First-principles data

We ran r²SCAN molecular dynamics on the recoil ejection of HfBr from the surface of hydroxylated monoclinic HfO2(-111), with 2.3 terminal OH and 2.3 bridging OH per nm², then modified (OH replaced by Br: 3.1 per nm²) (kick along the outward normal to the group HfBr as a whole with ligands that it shared with its neighbours, which has 5 Hf-O, 1 Hf-Br and 1 Br-Hf bonds to the surface and whose Hf lies 2.05 Å below the highest atom, 1.31 nm² cell at 0 K, one trajectory after a recoil of 23.82 eV) and found that its ejection angle from the surface normal as the HfBr2O clears the surface is 47 degrees, its lateral center-of-mass kinetic energy of HfBr2O upon detachment from the surface is 1.36 eV, its rotation-vibration kinetic energy of the HfBr2O fragment as it breaks free of the surface is 3.45 eV, its E_kin of the slab at the instant the ejected HfBr2O clears the surface is 4.33 eV and its maximum displacement magnitude among slab atoms when the HfBr2O has just cleared the surface is 1.10 Å.